CdHg6Se3Te4 (R3m)
functional: Stillinger-Weber (force field)
lowest optical phonon at the zone centre (negative if imaginary): 17.51 cm⁻¹